DFT results

Crystal	Case	Method	Remark	Result
zinc blende AlSb	$\mathrm{Te_{Sb}}$ center, q = +1, defect density 1×10²⁰ cm⁻³, without phonon-carrier scattering	HSE06 (partly with r2SCAN force constants) + T-matrix and Boltzmann transport	the same calculation in r2SCAN missed its lab check on dopants that give free carriers	κ$_{lat}$ at 300 K with the defects modeled as pure mass disorder 67.9 W m-1 K-1
diamond cubic Si	$\mathrm{C_{Si}}$ center, neutral charge state, defect density 1×10²⁰ cm⁻³	HSE06 (partly with r2SCAN force constants) + T-matrix and Boltzmann transport	the same calculation in r2SCAN missed its lab check	lattice thermal conductivity at 300 K with a boundary scattering length of 20 nm 14.3 W m-1 K-1; lattice thermal conductivity at 300 K with a boundary scattering length of 100 nm 30.7 W m-1 K-1; lattice thermal conductivity at 300 K with a boundary scattering length of 1000 nm 60.3 W m-1 K-1